DFT results

alpha′-Ag3In (space group Pm-3m), neutral In vacancy, 32-atom cell; GGA-PBE; average nearest-neighbor outward relaxation at the defect site -0.054 Å; max. displacement of host atoms 0.054 Å
SrCaGe (space group Pnma), neutral Ca vacancy, 24-atom cell; GGA-PBE; average nearest-neighbor outward relaxation at the defect site 0.123 Å; max. displacement of host atoms 0.328 Å
TaScC2 (space group R-3m, No. 166), neutral point defect V_Ta, supercell size: 28 atoms; GGA-PBEsol; average nearest-neighbor outward relaxation at the defect site 0.105 Å; max. displacement of host atoms 0.114 Å
MoCrS2Se2 (space group P3m1), neutral Cr vacancy, 24-atom cell; rev-vdW-DF2; average nearest-neighbor outward relaxation at the defect site 0.014 Å; max. displacement of host atoms 0.195 Å